diamond (C), doped with 10^20.27 cm⁻³ B, grown at 1600 °C; VASP (PBEsol with hybrid band edges); log₁₀(p/cm⁻³) 18.83; base-10 logarithm of the compensating charge per cubic centimeter 12.23; log10 of the solubility limit in cm⁻³ 19.58; supersaturation Δμ 0.476 eV